Relaxed structures from a DFT study of these cases:
- P on Si's site with added H near the interface of Si3N4 on Si(001)
- P on Si's site near the interface of Si3N4 on Si(001)

They can include metastable forms and reference structures, such as a clean host or a free molecule. Learned potentials proposed many of the starting structures, and made any amorphous part.

A periodic cell (H18N72PSi162, net moment 1 μB), relaxed in r2SCAN:
253
Lattice="11.5491 0 0 0 11.5491 0 0.5542 0.4135 28.1478" pbc="T T T"
N 6.855 3.536 0.025
Si 6.557 8.955 0.044
N 11.394 5.034 0.101
N 6.549 10.642 0.12
H 0.1 5.998 0.28
N 4.033 3.938 0.466
N 4.152 0.227 0.575
Si 9.713 0.461 0.79
Si 9.915 4.564 0.987
Si 9.721 8.474 0.96
Si 2.477 3.46 1.15
Si 5.637 3.799 1.215
Si 2.544 11.516 1.237
Si 2.821 7.717 1.332
Si 5.642 11.415 1.414
Si 5.216 7.83 1.549
Si 9.971 2.366 2.216
Si 2.133 5.658 2.355
Si 9.775 6.395 2.382
Si 5.891 5.804 2.515
Si 9.643 10.202 2.482
Si 5.996 1.915 2.576
Si 2.173 9.629 2.579
Si 2.272 1.8 2.706
Si 5.724 9.674 2.931
Si 8.043 2.149 3.722
Si 0.192 6.047 3.709
Si 0.207 2.136 3.788
Si 7.882 6.041 3.779
Si 0.11 9.868 3.771
Si 3.977 5.761 3.9
Si 7.836 9.834 3.953
Si 4.153 1.919 4.057
Si 3.851 9.718 4.227
Si 0.2 4.093 5.112
Si 7.947 4.062 5.117
Si 0.18 0.21 5.193
Si 7.909 0.256 5.224
Si 0.182 7.912 5.154
Si 4.065 3.912 5.311
Si 3.967 7.686 5.337
Si 7.866 7.874 5.253
Si 4.019 0.108 5.495
Si 9.849 4.032 6.516
Si 9.826 0.158 6.599
Si 2.079 4.011 6.571
Si 6.045 4.008 6.566
Si 2.036 7.827 6.63
Si 5.952 7.817 6.624
Si 9.825 7.838 6.566
Si 2.027 0.184 6.69
Si 6.029 0.168 6.682
Si 9.839 2.124 7.918
Si 9.84 5.915 7.938
Si 2.061 2.13 7.994
Si 6.005 2.121 7.985
Si 2.075 5.906 7.974
Si 6.006 5.897 7.977
Si 5.996 9.748 7.985
Si 2.084 9.754 7.984
Si 9.828 9.753 7.958
Si 4.036 2.125 9.298
Si 7.943 2.112 9.319
Si 4.04 5.914 9.291
Si 7.936 5.901 9.334
Si 7.911 9.729 9.35
Si 4.04 9.76 9.31
Si 11.71 2.117 9.36
Si 11.729 5.898 9.351
Si 0.187 9.729 9.364
Si 4.044 0.166 10.612
Si 7.945 0.166 10.635
Si 4.02 4.026 10.696
Si 7.923 4.003 10.739
Si 4.06 7.815 10.676
Si 7.929 7.798 10.724
Si 11.748 7.792 10.745
Si 11.743 11.701 10.654
Si 11.732 4.02 10.758
Si 5.988 0.188 11.929
Si 5.944 4.022 12.049
Si 9.847 11.649 12.029
Si 2.133 11.716 11.983
Si 2.124 4.018 12.114
Si 9.834 4 12.139
Si 2.162 7.782 12.079
Si 5.977 7.774 12.061
Si 9.832 7.82 12.126
Si 6.117 9.802 13.229
Si 5.893 2.074 13.344
Si 2.172 9.781 13.297
Si 9.866 2 13.392
Si 2.147 2.053 13.412
Si 5.902 5.868 13.53
Si 9.773 5.916 13.535
Si 9.951 9.773 13.454
Si 2.157 5.899 13.57
Si 4.187 9.892 14.47
Si 7.86 2.001 14.572
Si 7.961 9.721 14.688
Si 11.791 2.029 14.777
Si 4.021 2.115 14.835
Si 0.399 9.845 14.828
Si 7.811 5.844 14.91
Si 11.722 5.982 14.868
Si 4.048 5.846 15.075
Si 4.198 8.115 15.915
Si 11.617 3.962 16.042
Si 4.05 11.653 16.027
Si 7.875 11.694 15.953
Si 7.802 3.754 16.086
Si 7.807 7.857 16.156
Si 11.842 7.925 16.178
Si 3.939 3.766 16.593
P 1.877 10.938 16.621
Si 0.342 0.953 16.907
H 9.682 9.808 17.1
Si 9.729 3.244 17.303
Si 9.779 8.319 17.299
Si 2.372 8.417 17.274
Si 9.602 0.76 17.426
Si 6.018 11.651 17.413
Si 5.928 8.478 17.462
Si 6.117 3.203 17.659
Si 1.643 3.497 17.695
N 2.039 10.011 18.047
N 6.059 10.081 18.2
N 1 1.898 18.284
N 6.245 1.522 18.465
N 2.785 7.323 18.532
N 5.675 7.316 18.729
H 6.383 6.587 18.77
N 9.765 4.072 18.89
H 11.591 7.269 18.909
H 6.78 10.041 18.931
N 6.609 4.322 18.958
N 1.275 4.655 18.975
Si 4.197 6.795 19.404
N 3.988 5.076 19.465
Si 1.373 7.358 19.534
N 11.11 9.955 19.454
Si 9.877 11.194 19.499
Si 9.818 8.739 19.613
Si 1.26 10.187 19.646
Si 8.188 4.088 19.689
Si 11.289 4.305 19.782
Si 0.638 1.436 19.992
N 8.719 10.075 20.144
Si 6.398 1.681 20.226
Si 5.335 4.285 20.211
Si 2.429 4.95 20.296
N 10.595 0.871 20.397
N 1.722 8.811 20.457
H 9.964 1.631 20.64
N 7.8 2.632 20.629
N 1.642 11.628 20.599
N 5.078 2.689 20.704
N 0.476 2.978 20.669
H 4.016 10.278 20.823
N 1.731 6.407 20.858
N 9.277 7.771 20.981
N 8.358 5.068 21.104
H 6.082 8.618 21.096
N 4.17 7.184 21.173
N 10.927 5.108 21.297
N 5.983 0.562 21.516
Si 2.608 7.802 21.499
H 6.5 5.765 21.622
Si 8.32 9.206 21.61
N 5.752 5.086 21.688
Si 9.567 6.172 21.692
N 6.592 9.213 21.748
N 3.053 4.404 21.829
N 3.961 10.415 21.835
Si 8.27 3.607 22.011
Si 11.231 3.527 22.065
Si 2.618 11.505 22.136
Si 4.864 1.792 22.163
Si 4.263 5.722 22.221
Si 5.675 10.574 22.291
N 3.144 1.591 22.353
N 9.765 2.812 22.393
H 11.568 8.807 22.497
Si 2.484 3.122 22.84
H 10.98 11.626 22.788
N 11.292 7.991 23.032
N 2.4 8.119 23.085
N 0.802 3.056 23.227
N 8.946 9.547 23.233
N 9.272 6.435 23.426
N 7.969 3.82 23.725
N 2.056 10.866 23.731
N 5.421 2.041 23.816
Si 9.808 8.097 23.83
N 10.866 11.55 23.8
N 8.206 0.958 23.855
Si 9.088 2.429 23.914
N 4.199 5.972 23.925
Si 1.101 7.452 23.901
N 6.032 10.834 23.999
N 1.345 5.811 24.094
H 4.401 7.938 24.244
Si 9.21 11.092 24.174
Si 2.649 9.289 24.283
Si 6.571 0.891 24.442
N 3.07 3.543 24.376
H 0.578 5.311 24.537
Si 8.376 5.341 24.488
N 4.28 8.852 24.671
Si 0.784 11.56 24.746
Si 11.971 2.756 24.849
Si 2.808 5.218 24.751
N 7.026 6.314 24.891
Si 5.478 5.656 25.022
N 10.263 2.525 25.081
Si 4.452 2.808 25.07
N 1.399 8.46 25.295
Si 5.542 9.78 25.284
N 1.287 1.496 25.527
N 10.093 8.409 25.55
N 5.226 4.152 25.791
N 11.936 4.096 25.909
N 8.8 10.845 25.852
N 9.107 4.905 26.017
N 11.89 10.728 26.125
N 6.568 1.015 26.186
Si 11.662 9.05 26.243
N 3.917 1.74 26.316
Si 10.295 3.739 26.256
N 6.974 8.848 26.282
Si 6.756 7.086 26.45
Si 8.814 9.233 26.352
N 2.802 5.346 26.493
N 4.736 10.588 26.521
N 5.178 6.532 26.576
Si 2.298 1.722 26.939
Si 5.029 0.641 27.002
H 4.019 10.049 26.989
Si 7.994 11.944 27.03
Si 4.431 5.071 27.076
Si 1.408 4.581 27.168
H 10.245 3.269 27.638
Si 8.576 5.095 27.688
N 7.778 6.593 27.695
Si 11.994 11.084 27.808
N 9.028 1.332 27.901
N 2.049 3.185 27.942
H 2.989 8.31 28.05
N 11.601 9.258 28.009
N 2.034 11.885 27.991
H 7.753 2.983 28.117
H 8.374 7.321 28.077
N 8.841 9.008 28.061

A periodic cell (H18N72PSi162, charge +1), relaxed in HSE06:
253
Lattice="11.5491 0 0 0 11.5491 0 0.5542 0.4135 28.1478" pbc="T T T"
N 6.867 3.528 0.036
Si 6.558 8.941 0.035
N 11.412 5.006 0.106
N 6.547 10.629 0.12
H 0.09 5.981 0.255
N 4.044 3.944 0.468
N 4.155 0.218 0.573
Si 9.709 0.449 0.804
Si 9.927 4.544 0.981
Si 9.717 8.468 0.964
Si 2.49 3.463 1.145
Si 5.644 3.8 1.216
Si 2.548 11.52 1.238
Si 2.82 7.723 1.349
Si 5.641 11.407 1.411
Si 5.213 7.83 1.557
Si 9.964 2.361 2.22
Si 2.128 5.658 2.349
Si 9.773 6.384 2.371
Si 5.888 5.804 2.514
Si 9.632 10.2 2.485
Si 5.989 1.913 2.576
Si 2.169 9.64 2.586
Si 2.269 1.806 2.706
Si 5.716 9.676 2.934
Si 8.033 2.158 3.726
Si 0.184 6.052 3.702
Si 0.2 2.147 3.79
Si 7.878 6.049 3.773
Si 0.1 9.881 3.771
Si 3.968 5.77 3.89
Si 7.826 9.847 3.956
Si 4.147 1.93 4.06
Si 3.843 9.736 4.229
Si 0.178 4.108 5.112
Si 7.928 4.077 5.118
Si 0.166 7.923 5.143
Si 0.162 0.223 5.195
Si 7.893 0.269 5.228
Si 7.853 7.884 5.243
Si 4.046 3.928 5.306
Si 3.95 7.697 5.321
Si 4.005 0.124 5.5
Si 9.824 4.059 6.52
Si 9.807 0.179 6.603
Si 2.059 4.032 6.564
Si 6.021 4.033 6.564
Si 2.02 7.845 6.614
Si 5.931 7.836 6.603
Si 9.807 7.857 6.557
Si 2.009 0.203 6.69
Si 6.014 0.186 6.689
Si 9.807 2.151 7.918
Si 9.805 5.948 7.944
Si 5.976 2.148 7.983
Si 2.034 2.155 7.986
Si 2.049 5.932 7.962
Si 5.968 5.931 7.967
Si 2.064 9.767 7.974
Si 5.971 9.755 7.976
Si 9.802 9.768 7.953
Si 4.004 2.156 9.292
Si 7.907 2.152 9.321
Si 11.681 2.153 9.349
Si 7.883 5.948 9.33
Si 11.705 5.933 9.34
Si 4.005 5.957 9.287
Si 7.881 9.739 9.344
Si 4.016 9.773 9.303
Si 11.713 9.745 9.351
Si 4.013 0.186 10.589
Si 7.887 0.185 10.604
Si 11.71 0.177 10.621
Si 3.994 4.07 10.681
Si 7.876 4.06 10.73
Si 11.708 4.061 10.744
Si 4.011 7.848 10.698
Si 11.72 7.819 10.748
Si 7.867 7.826 10.754
Si 2.099 0.206 11.947
Si 5.942 0.226 11.919
Si 9.796 11.674 11.966
Si 2.105 4.084 12.093
Si 5.903 4.08 12.053
Si 9.798 4.07 12.105
Si 2.114 7.827 12.117
Si 5.906 7.834 12.111
Si 9.796 7.791 12.12
Si 9.801 2.05 13.278
Si 2.14 2.102 13.342
Si 5.87 2.116 13.322
Si 2.065 9.857 13.316
Si 5.97 9.884 13.283
Si 9.79 9.772 13.364
Si 2.138 5.931 13.6
Si 5.88 5.912 13.563
Si 9.797 5.922 13.6
Si 7.844 2.025 14.533
Si 11.736 2.03 14.599
Si 4.024 10.017 14.569
Si 7.854 9.741 14.684
Si 11.717 9.771 14.717
Si 4 2.2 14.8
Si 7.807 5.849 14.926
Si 11.762 5.927 14.985
Si 4.023 5.922 15.111
Si 7.826 11.724 15.922
Si 4.132 8.217 15.966
Si 11.615 11.723 16.024
Si 3.986 0.28 16.137
Si 7.862 3.743 16.08
Si 11.711 3.794 16.099
Si 7.771 7.873 16.15
Si 11.827 7.979 16.25
Si 4.011 3.811 16.577
H 9.616 9.812 17.13
Si 9.662 0.687 17.305
Si 9.792 3.156 17.286
Si 9.737 8.321 17.312
Si 2.352 8.679 17.36
Si 6.014 11.704 17.423
P 1.942 11.783 17.383
Si 5.909 8.534 17.469
Si 6.18 3.215 17.657
Si 1.824 3.319 17.702
N 6.064 10.134 18.191
N 2.079 10.318 18.224
N 1.619 1.57 18.434
N 6.28 1.553 18.467
N 2.782 7.458 18.525
N 5.656 7.378 18.733
H 6.381 6.671 18.8
N 9.812 3.994 18.867
N 6.658 4.335 18.946
N 1.355 4.494 18.936
H 11.6 7.2 18.859
H 6.779 10.094 18.926
N 4.026 5.105 19.421
Si 4.183 6.839 19.405
N 11.134 9.884 19.427
Si 9.921 11.139 19.406
Si 1.367 7.347 19.513
Si 9.822 8.704 19.622
Si 8.235 4.067 19.675
Si 11.338 4.233 19.75
Si 1.23 10.166 19.8
Si 0.769 1.338 20.06
N 8.757 10.062 20.125
N 10.665 0.852 20.225
Si 6.424 1.699 20.23
Si 5.377 4.308 20.191
Si 2.485 4.902 20.256
H 10.051 1.627 20.453
N 1.668 8.747 20.507
N 7.837 2.623 20.611
N 0.513 2.903 20.634
N 5.115 2.713 20.707
N 1.749 6.344 20.788
N 1.601 11.536 20.808
H 4.017 10.272 20.878
N 9.306 7.753 20.987
N 8.411 5.046 21.085
H 6.131 8.66 21.062
N 4.157 7.176 21.173
N 10.968 5.049 21.258
N 6.002 0.57 21.508
Si 2.583 7.731 21.518
H 6.535 5.794 21.603
Si 8.359 9.209 21.611
N 5.787 5.117 21.656
Si 9.614 6.144 21.69
N 6.635 9.231 21.735
N 3.099 4.384 21.8
N 4.003 10.41 21.887
Si 11.263 3.472 22.034
Si 8.322 3.585 21.993
Si 4.898 1.798 22.165
Si 4.291 5.709 22.209
Si 2.67 11.481 22.243
Si 5.715 10.581 22.301
N 3.183 1.582 22.353
N 9.8 2.758 22.366
H 11.596 8.771 22.52
Si 2.519 3.114 22.83
H 11.025 11.566 22.811
N 11.31 7.951 23.039
N 2.406 8.09 23.099
N 0.837 3.041 23.203
N 8.982 9.534 23.23
N 9.297 6.411 23.418
N 8.019 3.801 23.698
N 5.449 2.028 23.819
Si 9.826 8.077 23.833
N 2.099 10.846 23.8
N 10.895 11.523 23.818
N 8.233 0.94 23.864
Si 9.125 2.404 23.899
N 4.227 5.948 23.911
Si 1.112 7.426 23.931
N 6.066 10.82 24.006
N 1.376 5.787 24.093
H 4.429 7.924 24.249
Si 9.234 11.075 24.188
Si 2.668 9.255 24.309
N 3.092 3.526 24.368
Si 6.598 0.877 24.452
H 0.62 5.276 24.54
Si 8.402 5.316 24.482
Si 2.841 5.199 24.749
N 4.301 8.833 24.681
Si 12.007 2.751 24.834
Si 0.804 11.546 24.777
N 7.051 6.285 24.888
Si 5.499 5.636 25.018
N 10.301 2.522 25.058
Si 4.472 2.787 25.073
N 1.404 8.444 25.311
Si 5.565 9.766 25.289
N 1.306 1.488 25.529
N 10.102 8.401 25.55
N 5.235 4.137 25.787
N 11.962 4.089 25.897
N 8.807 10.83 25.857
N 9.123 4.878 26.012
N 11.897 10.719 26.147
N 6.581 1.002 26.191
Si 10.322 3.723 26.249
N 3.932 1.721 26.313
N 6.986 8.831 26.28
Si 11.664 9.044 26.256
Si 6.777 7.066 26.444
Si 8.821 9.22 26.356
N 2.821 5.335 26.487
N 4.757 10.57 26.524
N 5.199 6.513 26.561
Si 2.316 1.713 26.943
Si 5.044 0.623 27.003
H 4.043 10.03 26.991
Si 8.002 11.929 27.038
Si 4.447 5.059 27.071
Si 1.428 4.567 27.163
H 10.271 3.237 27.629
Si 8.589 5.076 27.681
N 7.796 6.577 27.69
Si 11.998 11.076 27.827
N 9.035 1.316 27.906
N 2.075 3.178 27.937
N 11.599 9.252 28.02
N 2.035 11.884 27.999
H 7.759 2.975 28.13
H 8.387 7.309 28.071
H 2.994 8.321 28.068
N 8.84 8.994 28.062

A periodic cell (H18N72PSi162, net moment 1 μB), relaxed in HSE06:
253
Lattice="11.5491 0 0 0 11.5491 0 0.5542 0.4135 28.1478" pbc="T T T"
N 6.862 3.524 0.039
Si 6.556 8.935 0.035
N 11.405 4.999 0.101
N 6.55 10.623 0.127
H 0.083 5.974 0.244
N 4.037 3.936 0.47
N 4.153 0.215 0.578
Si 9.705 0.443 0.807
Si 9.922 4.54 0.979
Si 9.71 8.461 0.972
Si 2.481 3.459 1.143
Si 5.638 3.797 1.216
Si 2.545 11.517 1.241
Si 2.816 7.724 1.35
Si 5.64 11.403 1.413
Si 5.209 7.83 1.559
Si 9.959 2.36 2.219
Si 2.122 5.659 2.348
Si 9.767 6.379 2.373
Si 5.881 5.804 2.515
Si 9.624 10.198 2.488
Si 5.984 1.913 2.577
Si 2.164 9.64 2.588
Si 2.262 1.807 2.705
Si 5.711 9.675 2.938
Si 8.027 2.165 3.724
Si 0.18 6.058 3.703
Si 0.194 2.155 3.788
Si 7.87 6.053 3.774
Si 0.094 9.886 3.772
Si 3.96 5.777 3.89
Si 7.819 9.852 3.959
Si 4.138 1.938 4.056
Si 3.836 9.742 4.23
Si 0.172 4.116 5.114
Si 7.92 4.083 5.118
Si 0.159 7.93 5.146
Si 0.157 0.233 5.19
Si 7.886 0.279 5.225
Si 7.846 7.89 5.245
Si 4.037 3.935 5.305
Si 3.943 7.705 5.322
Si 3.995 0.135 5.495
Si 9.816 4.071 6.521
Si 9.803 0.196 6.595
Si 2.052 4.043 6.566
Si 6.011 4.042 6.561
Si 5.923 7.849 6.603
Si 2.013 7.857 6.617
Si 9.8 7.87 6.559
Si 2.001 0.218 6.686
Si 6.003 0.202 6.679
Si 9.8 2.162 7.917
Si 9.796 5.961 7.945
Si 9.799 9.791 7.944
Si 2.026 2.166 7.988
Si 5.965 2.159 7.98
Si 2.042 5.944 7.966
Si 5.958 5.941 7.962
Si 2.057 9.785 7.971
Si 5.96 9.777 7.966
Si 3.996 2.17 9.294
Si 7.897 2.165 9.315
Si 11.696 5.949 9.343
Si 4 5.972 9.289
Si 7.869 5.962 9.325
Si 4.009 9.798 9.299
Si 7.875 9.779 9.324
Si 11.705 9.769 9.348
Si 11.673 2.168 9.351
Si 4.003 0.204 10.598
Si 7.873 0.21 10.615
Si 11.7 0.196 10.629
Si 3.99 4.083 10.681
Si 7.866 4.067 10.723
Si 11.7 4.076 10.746
Si 11.711 7.845 10.74
Si 4.007 7.873 10.69
Si 7.853 7.869 10.71
Si 5.927 0.256 11.938
Si 2.089 0.227 11.959
Si 9.785 11.698 11.975
Si 2.101 4.102 12.092
Si 5.901 4.092 12.052
Si 9.783 4.078 12.099
Si 9.764 7.822 12.077
Si 2.11 7.856 12.107
Si 5.916 7.894 12.081
Si 9.804 2.07 13.301
Si 2.053 9.876 13.325
Si 5.939 9.92 13.311
Si 2.137 2.127 13.354
Si 5.846 2.14 13.357
Si 9.756 9.779 13.35
Si 5.912 5.97 13.494
Si 9.765 5.96 13.546
Si 2.139 5.962 13.581
Si 7.838 2.03 14.547
Si 11.745 2.039 14.629
Si 3.991 10.087 14.613
Si 7.837 9.773 14.699
Si 11.68 9.766 14.692
Si 3.97 2.234 14.848
Si 7.802 5.874 14.908
Si 11.715 5.963 14.908
Si 4.086 6.004 15.019
Si 11.693 3.879 16.048
Si 4.122 8.243 15.952
Si 7.823 11.746 15.967
Si 11.589 11.694 16.012
Si 7.87 3.763 16.076
Si 7.756 7.89 16.15
Si 3.887 0.325 16.224
Si 11.807 7.959 16.217
Si 4.058 4 16.485
H 9.62 9.808 17.142
Si 9.685 0.694 17.343
Si 9.807 3.166 17.275
Si 9.732 8.314 17.306
Si 2.332 8.578 17.359
Si 5.968 11.722 17.417
Si 1.928 3.744 17.508
Si 5.885 8.545 17.469
P 1.807 11.653 17.475
Si 6.171 3.252 17.646
N 2.056 10.149 18.213
N 6.045 10.146 18.189
N 6.249 1.579 18.461
N 2.749 7.373 18.538
N 1.27 1.139 18.561
N 5.626 7.374 18.724
H 6.365 6.683 18.803
N 9.8 3.995 18.859
H 11.575 7.189 18.909
H 6.785 10.108 18.899
N 6.651 4.339 18.961
N 1.33 4.588 18.951
Si 4.166 6.813 19.411
N 4.016 5.081 19.452
N 11.113 9.878 19.465
Si 9.899 11.135 19.486
Si 1.35 7.292 19.556
Si 9.819 8.688 19.617
Si 8.233 4.057 19.676
Si 11.336 4.2 19.731
Si 1.227 10.132 19.815
Si 0.659 1.213 20.141
N 8.713 10.016 20.107
Si 6.41 1.693 20.226
Si 5.372 4.29 20.207
Si 2.469 4.89 20.287
N 10.562 0.743 20.495
N 1.659 8.706 20.526
N 7.821 2.618 20.621
N 0.475 2.851 20.606
N 5.105 2.698 20.726
H 9.964 1.505 20.794
N 1.747 6.323 20.857
H 3.996 10.226 20.919
N 1.559 11.447 20.925
N 9.312 7.733 20.992
N 8.406 5.037 21.09
H 6.119 8.64 21.077
N 10.966 5.024 21.248
N 4.157 7.157 21.185
N 5.997 0.549 21.506
Si 2.585 7.72 21.542
H 6.523 5.786 21.609
Si 8.351 9.18 21.606
N 5.787 5.095 21.675
Si 9.621 6.124 21.685
N 3.097 4.351 21.819
N 6.627 9.2 21.758
N 4.005 10.379 21.927
Si 11.259 3.451 22.014
Si 8.304 3.583 21.999
Si 4.889 1.771 22.17
Si 4.285 5.688 22.214
Si 5.715 10.561 22.307
Si 2.659 11.438 22.285
N 3.18 1.546 22.38
N 9.786 2.767 22.381
H 11.602 8.748 22.504
Si 2.514 3.079 22.836
H 11.029 11.541 22.816
N 11.317 7.948 23.055
N 2.417 8.082 23.129
N 0.827 3.016 23.196
N 8.977 9.519 23.231
N 9.301 6.396 23.42
N 8.002 3.793 23.709
N 5.447 2.011 23.826
Si 9.826 8.066 23.831
N 10.898 11.503 23.827
N 8.231 0.929 23.869
Si 9.113 2.399 23.904
N 4.223 5.927 23.918
Si 1.115 7.416 23.943
N 2.118 10.826 23.865
N 6.068 10.805 24.016
N 1.373 5.774 24.095
Si 9.236 11.061 24.185
H 4.438 7.911 24.264
Si 2.673 9.234 24.348
N 3.079 3.504 24.379
Si 6.596 0.864 24.455
H 0.611 5.259 24.522
Si 8.401 5.308 24.481
Si 2.834 5.18 24.747
N 4.306 8.807 24.72
Si 11.996 2.735 24.828
Si 0.8 11.526 24.794
N 7.048 6.275 24.893
Si 5.497 5.62 25.02
N 10.29 2.509 25.064
Si 4.466 2.771 25.073
N 1.402 8.417 25.34
Si 5.568 9.755 25.299
N 1.291 1.476 25.541
N 10.098 8.386 25.557
N 5.23 4.121 25.791
N 11.957 4.074 25.893
N 8.804 10.819 25.86
N 9.121 4.871 26.016
N 6.579 0.994 26.197
Si 10.318 3.713 26.248
N 11.884 10.703 26.164
N 3.926 1.708 26.318
N 6.985 8.82 26.289
Si 11.659 9.027 26.269
Si 6.773 7.054 26.446
Si 8.82 9.21 26.358
N 2.817 5.322 26.488
N 4.765 10.559 26.539
N 5.198 6.496 26.567
Si 2.308 1.703 26.944
Si 5.042 0.616 27.007
H 4.045 10.022 26.999
Si 8.002 11.92 27.038
Si 4.441 5.045 27.07
Si 1.421 4.556 27.158
H 10.271 3.235 27.632
Si 8.585 5.07 27.681
N 7.792 6.57 27.696
Si 11.993 11.062 27.839
N 9.033 1.309 27.906
N 2.066 3.17 27.94
N 11.597 9.237 28.036
N 2.031 11.875 28.005
H 7.751 2.97 28.132
H 8.386 7.302 28.071
H 2.992 8.324 28.069
N 8.838 8.986 28.066
